First-principles data

With WC, we obtain for S_{P} in niobium monophosphide (Fdd2, no. 43) (25% S-doped, under +0.75% (110) epitaxial strain) a calculated gap between filled and empty levels of 0.000 eV. With HSE06 hybrid DFT, we obtain for Ti_{Sc} in ScGeBiTe4 (R3m, no. 160) (1/4 substitution) a calculated gap between filled and empty levels of 0.000 eV, a net spin moment of the cell of 1 μB and a largest spin moment on one atom of 0.986 μB. Calculations on Sb_{Se} (next to 3 W) in WMoSe4 (P-6m2, no. 187) (doped with 25% antimony) with optB88-vdW yield a calculated gap between filled and empty levels of 0.000 eV. With HSE06 hybrid DFT, we obtain for V_{Mo}^{0} in WMoS3Se (P3m1, no. 156) (24-atom simulation cell) a calculated gap between filled and empty levels of 0.130 eV and a largest spin moment on one atom of 0.000 μB.